reaction Ni(CH3CH(CH2)CH3)Cl* + H* → NiCl* + CH3CH(CH3)CH3* on Al/Ni-terminated NiAl(110) by r²SCAN+rVV10//rev-vdW-DF2 (remark: this method puts whole depositions too far uphill) → reaction energy (each species adsorbed separately) -0.03 eV
reaction Al(CH3CH(CH2)CH3)2(acac)* → Al(CH3CH(CH2)CH3)2* + acac* on Al-terminated θ-CuAl2(001), acac: acetylacetonate by rev-vdW-DF2 (remark: this method puts whole depositions too far uphill; the surface itself rearranges) → reaction energy (each species adsorbed separately) 0.34 eV
CH3CHO(ads) → CH3CO(ads) + H(ads) on Si-terminated CoSi2(111) by rev-vdW-DF2 (remark: not checked against measurements) → reaction energy (each species adsorbed separately) -0.21 eV
C2H4* → CH2CH* + H* on Ir(111) by r²SCAN+rVV10//rev-vdW-DF2 (remark: not checked against measurements) → reaction energy (each species adsorbed separately) -0.25 eV
the reaction CCHCH2CCCHCHC* → CCH2CHC* + CCHCHC* on Rh(211) by rev-vdW-DF2 (remark: not checked against measurements) → reaction energy (each species adsorbed separately) -0.07 eV
the reaction Al(N(CH3)2)2F* → Al(N(CH3)2)F* + N(CH3)2* on Al/Rh-terminated RhAl(110) by optB88-vdW//rev-vdW-DF2 (remark: this method puts whole depositions too far uphill) → reaction energy (each species adsorbed separately) 0.34 eV
a-Al2O3 with a surface OH coverage of 7.2 per nm², reaction O-[C4H12NSi]* + MoCp2H2 → O-MoH(C5H5)2* + [C4H12NSi]H (MoCp2H2 = bis(cyclopentadienyl)dihydridomolybdenum) at a full inhibitor layer of bis(dimethylamino)dimethylsilane (bound by SiMe2(NMe2)2 + H* → SiC4H12N* + C2H7N; 1.8 per nm²), less one molecule per cell,, 1.11 nm² supercell by rev-vdW-DF2//r²SCAN+rVV10 (remark: not checked against measurements; one patch of a glass that a learned potential made; the slab has a lower form) → reaction energy (from the separated reactants to the adsorbed products) 1.53 eV, reaction energy (from the separated reactants to the separated products) 1.70 eV
Ge(001)-(2×1):H surface, apart from the reacting sites, reaction GeH4(g) → GeH3* + H* (dissociative adsorption; GeH3 goes to the Ge atom and H to the Sn atom) at the two atoms of one dimer (bare Ge and bare Sn), 2.56 nm² surface cell by HSE06-D3(BJ)//r²SCAN+rVV10 with a ωB97M-V cluster correction (remark: not checked against measurements; other bonds change too; the product isn't quite the equation's) → reaction energy (from the separated reactants to the product) -0.13 eV
bare W(110) surface, reaction AlMe3 → AlMe2* + Me* (AlMe3 = trimethylaluminium) at a full inhibitor layer of acetic acid (bound by AcOH → C2H3O2* + ½ H2; 7.4 per nm²), less one molecule per cell,, 1.48 nm² supercell by r²SCAN+rVV10 (remark: not checked against measurements; the inhibitors move aside, over an unknown barrier) → reaction energy (from the separated reactants to the adsorbed products) 0.67 eV
TiN(111), with a full layer of O in the places of the next N, and H on one O in three, carrying the product of O-H* + RuO4 → O* and (RuO4·H)*, reaction RuO3(OH)* + H2 → (RuO3(OH)·H2)* (with its H-H bond parted), 0.93 nm² supercell by optB88-vdW//r²SCAN+rVV10 (remark: not checked against measurements; a structure isn't fully relaxed; other bonds change too; the path runs on past a lower product; the reference surface relaxed to a lower form) → reaction energy (from the separated reactants to the adsorbed products, with the surface annealed) -1.14 eV
amorphous SiO2 surface with a Si-CH3 density of 4.1 nm⁻², reaction Ru(tmm)(CO)3 → Ru(tmm)(CO)2* + CO (Ru(tmm)(CO)3 = tricarbonyl(trimethylenemethane)ruthenium), 1.45 nm² supercell by r²SCAN+rVV10 (remark: not checked against measurements; may include the release of crowding strain; one patch of a glass that a learned potential made; the slab may have a lower form) → reaction energy (from the separated reactants to the adsorbed products) 0.94 eV, reaction energy (from the separated reactants to the separated products) 1.16 eV, desorption energy of the gaseous product 0.21 eV
vitreous TiO2, reaction Ti-O + H2O → Ti-OH + H-O of one molecule with one Ti-O bond, scission of one 1.82 Å bond chosen for its low-energy product, with 5 O around the attacked titanium and 2 Ti subtending 146° at the leaving oxygen by r²SCAN on r²SCAN+rVV10 geometries (remark: the same calculation in r2SCAN+rVV10 missed its lab check on reaction energies; a learned potential made the glass; other bonds change too; the search is unsure in glasses with a metal; the attacked bond doesn't fully break) → reaction energy (from the free gas and the empty glass, negative if favourable) -0.59 eV
Si(100)-(2×1) surface with every surface dimer terminated by one H per atom, etch step (*Si)2(*SiH)GeH + HCl(g) → (*Si)(*SiH)GeHCl + *SiH (HCl breaking the Ge-Si back bond; Ge in place of the reacting Si atom), 1.18 nm² surface cell by rev-vdW-DF2//r²SCAN+rVV10 (remark: not checked against measurements) → reaction energy (from the separated reactants to the product) 0.11 eV
reaction Ni(CH2CHCH2)2* + H* → Ni(CH2CHCH2)* + CH3CHCH2* on the Ni(111) surface by RPBE//rev-vdW-DF2 (remark: this method puts whole depositions too far uphill) → reaction energy (each species adsorbed separately) -0.59 eV
bare Co(0001) surface, reaction Ru(C6H6)(chd) → Ru(chd)* + C6H6* (Ru(C6H6)(chd) = (benzene)(1,3-cyclohexadiene)ruthenium), 0.84 nm² supercell by RPBE//r²SCAN+rVV10 (remark: not checked against measurements) → reaction energy (from the separated reactants to the adsorbed products, with the surface annealed) 0.22 eV
the reaction SiF2CH3* → SiFCH3* + F* on Si-terminated NbSi2(10-12) by optB88-vdW//rev-vdW-DF2 (remark: not checked against measurements) → reaction energy (each species adsorbed separately) 0.27 eV
CHCHCHC* → CCHCHC* + H* on Ru(0001) by r²SCAN+rVV10//rev-vdW-DF2 (remark: not checked against measurements) → reaction energy (each species adsorbed separately) -0.27 eV
surface step CH3C(C)C(CH)CH3(ads) → CH3C(C)C(C)CH3(ads) + H(ads) on CsCl-structured RuSi(110) with mixed Ru/Si termination by RPBE//rev-vdW-DF2 (remark: not checked against measurements) → reaction energy (each species adsorbed separately) 0.04 eV
SiBrCl2(ads) → SiBrCl(ads) + Cl(ads) on Si-terminated Mo3Si(110) by rev-vdW-DF2 (remark: not checked against measurements) → reaction energy (each species adsorbed separately) 0.09 eV
fluorinated monoclinic HfO2(-111), with 18.3 F per nm², ligand transfer F* + Si(CH3)4 → CH3* + SiF(CH3)3, which hands CH3 to a top Hf atom (originally bonded to 5 F and 3 O), 1.31 nm² cell by rev-vdW-DF2//r²SCAN+rVV10 (remark: not checked against measurements; other bonds change too; the product has a lower form; the starting site has a lower form; the surface is metastable, as it has a lower form) → reaction energy (from the separated reactants to the separated products) 1.48 eV, desorption energy of the gaseous product 0.90 eV
surface reaction CCCH(O)O_ads → HCOO_ads + C2_ads over Mo(321) by r²SCAN+rVV10//rev-vdW-DF2 (remark: not checked against measurements) → reaction energy (each species adsorbed separately) -0.36 eV
amorphous Si3N4 with 4.3 NH2 and 4.3 NH per nm², reaction [C5H9O2]* + MoO2Cl2 → Cl* + [C5H9O2]MoO2Cl at a full inhibitor layer of pivalic acid (bound by tBuCOOH + NH2* → C5H9O2* + NH3; 3.4 per nm²), 1.16 nm² cell by HSE06-D3(BJ)//r²SCAN+rVV10 (remark: not checked against measurements; its edge-sharing tetrahedra may be unusually reactive; one patch of a glass that a learned potential made; the by-product is still bonded; the slab has a lower form) → reaction energy (from the separated reactants to an intermediate that still holds the by-product) 0.98 eV
Al(CH3O)I(ads) → Al(CH3O)(ads) + I(ads) on Al-terminated Al3Ta(110) by rev-vdW-DF2 (remark: this method puts whole depositions too far uphill) → reaction energy (each species adsorbed separately) 0.62 eV
Al(111) with 3.6×10¹⁴ H/cm² on its terrace, etch step *AlH2 + *H → AlH3(g) (the Al is an adatom, and takes H from the terrace), 1.10 nm² surface cell by r²SCAN+rVV10 (remark: not checked against measurements) → reaction energy (to the separated products) 0.89 eV, reaction energy (to the adsorbed products, before desorption) -0.47 eV, desorption energy of the gaseous product 1.36 eV, reaction energy (to the adsorbed product in its lowest form found) -0.56 eV, desorption energy of the gaseous product (from its lowest adsorbed form found) 1.46 eV